Computed values

* OH-terminated amorphous SiO$_2$ (4.1 OH nm⁻²), reaction O-H* + SiMe2(nBu)(NMe2) → O-SiMe2(nBu)* + HNMe2 (SiMe2(nBu)(NMe2) = butyl(dimethylamino)dimethylsilane), 1.45 nm² surface unit cell: r²SCAN+rVV10 (remark: one patch of a glass that a learned potential made; the slab has a lower form) Bader net atomic charge of the reacting Si at the saddle point 2.98 e, Bader net atomic charge of the reacting N at the saddle point -1.18 e